DFT results

Crystal, Space group, Method, Remark, Result
CdNbVO6, Amm2, r2SCAN meta-GGA, doubtful: the cell and its end members may not have kept one structure, mixing energy relative to CdV2O6 and CdNb2O6 in the Amm2 structure 3.095 meV atom⁻¹
HgZnS2, Cm, DFT (PBEsol), without LO-TO splitting, highest Γ-point phonon frequency 321 cm-1